DFT results

formula	symmetry	case	functional	remark	result
TiK2SiO5	C2/m, monoclinic	compare: mixture	DFT (LDA)	-	LDA equilibrium volume 17.28 A^3/atom; LDA formation energy -2.852 eV per atom
Be2Cu7Y4Si7	P4mm, tetragonal	-	DFT-PBE	-	magnetization M 0.00 Bohr magnetons per atom
MnCa2Sb2	P42/mcm, tetragonal	-	DFT-r2SCAN	-	cell volume per atom 28.6 A^3/atom
CoMn2Sb	F-43m, cubic	-	DFT-PBE	-	cell volume per atom 13.4 A^3/atom
CrPdRbF6	F-43m, cubic	start: r²SCAN	G₀W₀@r2SCAN	-	r2SCAN+G0W0 band gap 4.05 eV; spin-conserving E_g^dir (G0W0/r²SCAN) 5.37 eV; CBM spin splitting (G0W0, r²SCAN starting point) 1.31 eV; energy separation between the spin-up and spin-down valence band maxima in single-shot GW starting from r2SCAN 1.28 eV
CoFe5Ge6	P2/m, monoclinic	-	DFT-r2SCAN	-	largest site-resolved magnetic moment 2.39 μB; magnetization 0.00 T; absolute value of the spin polarization at E_F 0.0 %; lowest energy among non-FM spin configurations, referenced to FM -29 meV per magnetic atom
Ir2InPS3	Ima2, orthorhombic	-	DFT-r2SCAN	-	cell volume per atom 19.3 A^3/atom
HgCuO2	I41/a, tetragonal	-	DFT-r2SCAN	-	calculated density 9.53 g/cc; cohesive energy (E_coh) 3.05 eV per atom
RbV2HTe2	P4/mmm	-	r2SCAN+rVV10	-	heat of formation -0.75 eV per atom
MnYI	P-3m1, trigonal	u: 6.0, j: 0.82, double counting: following, kelvin: 600	PBEsol+DMFT at 600 K with U = 6 eV and J = 0.82 eV, paramagnetic	-	band gap of the paramagnetic state from DMFT 0.0 eV; DMFT mass enhancement 2.8; γ_DMFT per f.u. 7.8 mJ/(mol K²); largest dynamically screened local magnetic moment along a single axis in the paramagnetic phase (DMFT) 1.8 μB; largest unscreened (instantaneous) local moment along one axis within DMFT 2.80 μB
FeMnLu2O6	P21/c, monoclinic	-	r2SCAN+U	the magnetic order is undecided	largest site-resolved magnetic moment 3.95 μB; magnetization 0.42 T; lowest energy among non-FM spin configurations, referenced to FM -73 meV per magnetic atom
Si8C5N4	P31m, trigonal	-	DFT-PBE	-	magnetization M 0.00 Bohr magnetons per atom